DFT results

W4Ta3N7 in P-6m2, No. 187, carbon replacing nitrogen (site 4 of 4), 14.3% C doping / MS-PBEl / density of states N(E) averaged over approximately E_F ± 0.4 eV: 0.320 states/eV per atom
La4SbS3 in Pmmm / N12 / density of states N(E) averaged over approximately E_F ± 0.4 eV: 0.804 states/eV per atom